Calculated properties

NaCa3Gd4Ti3Ta4NbO28 in P2/m, gap: own, wavelength: 193, period: 100, width: 30, height: 150 / Meep, on r2SCAN / 193 nm extinction ratio as a wire-grid polarizer 26.2 dB / WGP transmission T (λ = 193 nm) 33 %
Ca1 Gd1 Nb1 O7 Ti1 in Imma, no. 74 / Meep, on r2SCAN with the gap of HSE06 / 193 nm extinction ratio as a wire-grid polarizer 23.0 dB / WGP transmission T (λ = 193 nm) 29 %
Ge2 Hf1 N4 in P-3m1, no. 164 / Meep, on r2SCAN with the gap of HSE06 / 193 nm extinction ratio as a wire-grid polarizer 30.4 dB / WGP transmission T (λ = 193 nm) 23 %
Ba1 Pt1 Sr1 Zn1 in R3m, no. 160 / Meep, on r2SCAN / 193 nm extinction ratio as a wire-grid polarizer 4.3 dB / WGP transmission T (λ = 193 nm) 19 %
Mg2 N2 Sr1 in Pnma, no. 62 / Meep, on r2SCAN with the gap of HSE06 / 193 nm extinction ratio as a wire-grid polarizer 31.1 dB / WGP transmission T (λ = 193 nm) 27 %
CaIn2SnN4 in Pmn21, gap: HSE06, wavelength: 193, period: 100, width: 30, height: 150 / Meep, on r2SCAN with the gap of HSE06 / 193 nm extinction ratio as a wire-grid polarizer 46.7 dB / WGP transmission T (λ = 193 nm) 27 %
Fe1 Ni2 in Immm, no. 71 / Meep, on r2SCAN / 193 nm extinction ratio as a wire-grid polarizer 11.3 dB / WGP transmission T (λ = 193 nm) 24 %
Ba1 Mg4 N4 Sr1 in P-3m1, no. 164 / Meep, on r2SCAN with the gap of HSE06 / 193 nm extinction ratio as a wire-grid polarizer 40.0 dB / WGP transmission T (λ = 193 nm) 26 %
Ga4 Ge1 Nb4 O48 Sb4 Sc4 Ti7 in Cm, no. 8 / Meep, on r2SCAN with the gap of HSE06 / 193 nm extinction ratio as a wire-grid polarizer 54.5 dB
Ba1 Ca2 N4 O1 Zn4 in R-3m, no. 166 / Meep, on r2SCAN with the gap of HSE06 / 193 nm extinction ratio as a wire-grid polarizer 38.1 dB / WGP transmission T (λ = 193 nm) 26 %
Ag1 Br1 Cl2 Tl2 in Pnma, no. 62 / Meep, on r2SCAN with the gap of HSE06 / 193 nm extinction ratio as a wire-grid polarizer 36.1 dB / WGP transmission T (λ = 193 nm) 25 %
Ge1 Mg3 N5 Sb1 in P2_1, no. 4 / Meep, on r2SCAN+rVV10 with the gap of HSE06 / 193 nm extinction ratio as a wire-grid polarizer 26.7 dB / WGP transmission T (λ = 193 nm) 26 %
Mn1 N2 Sn1 in Pna2_1, no. 33, gap: HSE06, wavelength: 193, period: 100, width: 30, height: 150 / Meep, on r2SCAN with the gap of HSE06 / 193 nm extinction ratio as a wire-grid polarizer 35.6 dB / WGP transmission T (λ = 193 nm) 24 %
Ga4 Nb1 O24 Ta3 Ti4 in Pm, no. 6 / Meep, on r2SCAN with the gap of HSE06 / 193 nm extinction ratio as a wire-grid polarizer 41.0 dB / WGP transmission T (λ = 193 nm) 27 %
Co1 Fe2 Te3 in Imm2, no. 44 / Meep, on r2SCAN with the gap of HSE06 / 193 nm extinction ratio as a wire-grid polarizer 39.4 dB / WGP transmission T (λ = 193 nm) 26 %
K1 Mo3 S3 in P6_3/m, no. 176 / Meep, on r2SCAN / 193 nm extinction ratio as a wire-grid polarizer 21.1 dB / WGP transmission T (λ = 193 nm) 29 %
Ge4 I4 O3 Rb8 S13 Sb4 in P1, no. 1 / Meep, on r2SCAN+rVV10 with the gap of HSE06 / 193 nm extinction ratio as a wire-grid polarizer 50.3 dB / WGP transmission T (λ = 193 nm) 27 %
Ca2Nb2O7 in P21 / Meep, on r2SCAN with the gap of HSE06 / 193 nm extinction ratio as a wire-grid polarizer 37.1 dB / WGP transmission T (λ = 193 nm) 21 %
Ag2 Nb1 O6 Sb1 in R-3, no. 148 / Meep, on r2SCAN with the gap of HSE06 / 193 nm extinction ratio as a wire-grid polarizer 37.6 dB / WGP transmission T (λ = 193 nm) 24 %
Bi5 Ge3 O30 Pd2 Sb5 in C2, no. 5, gap: own, wavelength: 193, period: 100, width: 30, height: 150 / Meep, on r2SCAN+rVV10 / 193 nm extinction ratio as a wire-grid polarizer 30.3 dB / WGP transmission T (λ = 193 nm) 29 %
monoclinic AlNbO4 in C2/m / Meep, on r2SCAN with the gap of HSE06 / 193 nm extinction ratio as a wire-grid polarizer 27.9 dB / WGP transmission T (λ = 193 nm) 18 %
Ge2As2S7 in P21/c / Meep, on r2SCAN with the gap of HSE06 / 193 nm extinction ratio as a wire-grid polarizer 35.5 dB / WGP transmission T (λ = 193 nm) 25 %
rhombohedral antimony in R-3m, no. 166 / Meep, on r2SCAN+rVV10 / 193 nm extinction ratio as a wire-grid polarizer 7.7 dB / WGP transmission T (λ = 193 nm) 25 %
Mg8TiSn7N16 in R-3m / Meep, on r2SCAN with the gap of HSE06 / 193 nm extinction ratio as a wire-grid polarizer 37.8 dB / WGP transmission T (λ = 193 nm) 13 %